compound, symmetry, system, theory, remark, result
PtS4Se2Sn2, "C2/m, no. 12", under biaxial strain of -1% in the (100) plane, r²SCAN+D3(BJ), -, maximum first-shell bond length around sulfur 2.584 Å; perpendicular strain ε_⊥ along the (100) normal 1.363 %
Sn3PbCl4I4, P1, -, rVV10, doubtful: it relaxed to a cell whose proportions differ from the given one's by over 8%, cell volume per atom 35.4 Å³ per atom
Cd3Al3Bi3SeS2, Cm, -, r²SCAN, -, cell volume per atom 29.2 Å³ per atom
ordered Mg0.5Zn0.5S0.75Te0.25, "R3m, no. 160", under biaxial strain of +0.75% in the (0001) plane, SevenNet-l3i5 (machine-learned potential), -, wavenumber of the lowest-lying optical phonon at the Brillouin zone centre (negative if imaginary) 33.42 1/cm
alpha-Sb2Te3, -, applied [11-20]–[0001] shear of +1.2%, r²SCAN+D3(BJ), -, wavenumber of the lowest-lying optical phonon at the Brillouin zone centre (negative if imaginary) 46.97 1/cm
TaPd2, Cmcm, +0.8% biaxial strain in the (001) plane, r²SCAN, doubtful, electronic density of states near the Fermi level (within about 0.2 eV) 0.455 states/eV per atom; E_strain 2.768 meV atom⁻¹; ⟨σ_∥⟩ (tension positive) 3.407 GPa
Hf3O8Sn, "P2, no. 3", -, r²SCAN+D3(BJ)-ATM, -, computed band gap E_g 4.41 eV
Co2V, "Immm, no. 71", -, r²SCAN, doubtful, wavenumber of the lowest-lying optical phonon at the Brillouin zone centre (negative if imaginary) 168.7 1/cm
Ruddlesden–Popper O10Sr4Ti3, -, under biaxial strain of -0.5% in the (001) plane, HSE06, -, computed smallest direct gap 3.697 eV
CsHHfF6, P1, -, HSE12, -, wavenumber of the lowest-lying optical phonon at the Brillouin zone centre (negative if imaginary) 26.59 1/cm
Cd3Cu2Zr3, "P-62m, no. 189", fixed Zr3Au3Cu2 cell, HSE06, -, computed band gap E_g 0.00 eV
K2O6TeTi, "Fm-3m, no. 225", -, mBEEF, doubtful, hole conductivity effective mass (directional harmonic mean) 1.361 m_e
CGa2Ti6, "P4/mmm, no. 123", -, LDA, -, electronic density of states near the Fermi level (within about 0.2 eV) 1.080 states/eV per atom
Bi2Si2O7, C2/m, at 12 GPa, PBEsol, -, static dielectric constant 16.2
MgPd5, "Cmmm, no. 65", -, PET-OMat-S (machine-learned potential), -, wavenumber of the lowest-lying optical phonon at the Brillouin zone centre (negative if imaginary) 113.0 1/cm
AlSb3Ti2, "P-4m2, no. 115", -, PBEsol, -, electronic density of states near the Fermi level (within about 0.2 eV) 0.482 states/eV per atom; G_Hill 74.88 GPa; E_Hill 180.2 GPa; elastic stiffness c11 184.2 GPa; elastic stiffness c12 72.98 GPa; elastic stiffness c13 49.92 GPa